Simulation summary

At the HSE06 ΔSCF on r2SCAN geometries level, a Ga atom (with a share of the trapped electrons; neighbours O at 1.87, 1.93, 1.97 and 2.28 Å; nearest metal Ga at 2.51 Å; 1.59 Å from the defect) at an O vacancy (charge 0; the missing O was bonded to 1 In and 2 Ga; nearest metals Ga at 1.6 Å, Ga at 1.8 Å, In at 2.3 Å, Zn at 2.9 Å and Zn at 3.0 Å) in amorphous InGaZnO4 (remark: not checked against measurements; a learned potential made the glass) shows a XPS chemical shift ΔE_b of the Ga 2p level relative to its mean in the defect-free film of -0.43 eV.
According to HSE06 ΔSCF, a Ga atom (bonded to 1 H at 1.75 Å and 3 O at 1.79 to 1.83 Å; bonded to the added H; 0.5 Å into the β-Ga2O3 from the interface) at an O vacancy with added H (charge +1; 1.0 Å into the β-Ga2O3 from the interface) in a stack of β-phase Ga₂O₃(2̄01) with an amorphous Al₂O₃ overlayer (remark: atoms' shifts narrowly missed their lab check; one small model of the interface; the glass has partly ordered) has a core-level Ga 2p binding-energy shift (relative to the mean line inside the β-Ga2O3 without the defect) of 0.67 eV.
At the HSE06 ΔSCF on r2SCAN geometries level, Si on As's site next to a vacancy of Ga in zinc-blende GaAs in F-43m (charge -2, atom: Ga with 1 Si at 2.40 Å and 3 As at 2.45 to 2.50 Å, 2.4 Å from the defect) (remark: such values missed their lab check, which had only other elements; one k-point can split like atoms by about 0.3 eV) shows a Ga 2p core-level binding energy shift from the defect-free crystal of -0.61 eV.
According to HSE06 ΔSCF on r2SCAN geometries, a Ga atom (with a share of the trapped electrons; neighbours O at 1.90, 1.92 and 1.95 Å; nearest metal Ga at 2.40 Å; 1.79 Å from the defect) at an O vacancy holding one H (charge -1; as H on metal; the missing O was bonded to 3 Ga; nearest metals Ga at 1.6 Å, Ga at 1.8 Å, Ga at 2.1 Å, Ga at 3.4 Å and Ga at 3.6 Å) in amorphous multicomponent oxide with In, Ga and Zn cations in a mole ratio of 1:3:2 (remark: not checked against measurements; a learned potential made the glass; metals trap two of the electrons, and in HSE06 such forms are almost never as stable as charge +1; without the cell's charged background, about 0.2 eV higher per unit of positive charge) has a XPS chemical shift ΔE_b of the Ga 2p level relative to its mean in the defect-free film of -0.63 eV.
According to LAK ΔSCF on r2SCAN geometries, a Ga atom (neighbours O at 1.84, 1.85 and 1.85 Å; H at 1.61 Å; nearest metal Ga at 3.02 Å; 1.61 Å from the defect) at an O vacancy holding two H (charge 0; as two H on metals; the missing O was bonded to 2 In and 1 Ga; nearest metals Ga at 1.9 Å, In at 2.1 Å, In at 2.2 Å, Ga at 3.6 Å and In at 3.7 Å) in amorphous In-Ga oxide (In:Ga = 1:1) (remark: not checked against measurements; a learned potential made the glass) has a XPS chemical shift ΔE_b of the Ga 2p level relative to its mean in the defect-free film of -0.01 eV.
According to PBEsol ΔSCF on r2SCAN geometries, a calcium-for-gallium substitution in GaN (charge -1, atom: Ga with 4 N at 1.88 to 1.96 Å, 3.2 Å from the defect) (remark: such values missed their lab check, which had only other elements) has a Ga 2p core-level binding energy shift from the defect-free crystal of -0.49 eV.
According to r2SCAN ΔSCF, a Ga atom (neighbours O at 1.82, 1.89, 1.94 and 2.19 Å; H at 1.68 Å; nearest metal Zn at 3.03 Å; 1.68 Å from the defect) at an O vacancy holding one H (charge -1; as H on metal; the missing O was bonded to 2 In and 1 Ga; nearest metals Ga at 1.7 Å, In at 2.1 Å, Zn at 2.7 Å, In at 3.4 Å and Zn at 3.5 Å) in amorphous multicomponent oxide with In, Ga and Zn cations in a mole ratio of 4:2:3 (remark: not checked against measurements; a learned potential made the glass; it may ionize in a larger cell; metals trap two of the electrons, and in HSE06 such forms are almost never as stable as charge +1; includes a lasting rearrangement of the glass; without the cell's charged background, about 0.2 eV higher per unit of positive charge) has a XPS chemical shift ΔE_b of the Ga 2p level relative to its mean in the defect-free film of 0.09 eV.
At the r2SCAN ΔSCF level, Pb on Ga's site in β-Ga2O3 in C2/m (charge +1, on the Ga site with 6 O at 1.94 to 2.07 Å, atom: Ga with 4 O at 1.82 to 1.86 Å, 3.4 Å from the defect) (remark: such values missed their lab check, which had only other elements) shows a Ga 2p binding energy shift with respect to the corresponding site in the pristine bulk of 0.44 eV, a Ga 2p core-level shift with respect to the site-averaged pristine bulk value of 0.48 eV, an initial-state contribution to the Ga 2p core-level shift relative to the same site in the perfect crystal of 0.47 eV and a core-hole screening component of the gallium 2p XPS chemical shift vs. the same crystallographic site in the defect-free crystal of -0.03 eV.